diamond cubic Si in Fd-3m, In on Si's site next to interstitial Fe, charge 0, spin 3/2, about C2v symmetry, nucleus: Si with 4 Si at 2.34 to 2.36 Å, 4.57 Å from the atom with the most spin, mean of 4 alike by DD-PBE0 on HSE06 geometries → N↑ − N↓ in the atom's Voronoi cell 0.012 electrons
4H-SiC in P63mc, complex formed by interstitial C and interstitial C, 4H polytype, charge +1, spin 1/2, about Cs symmetry, nucleus: C with 2 C at 1.32 to 1.43 Å and 2 Si at 1.81 to 2.06 Å, part of the defect, 1.32 Å from the atom with the most spin by r²SCAN on HSE06 geometries → N↑ − N↓ in the atom's Voronoi cell 0.112 electrons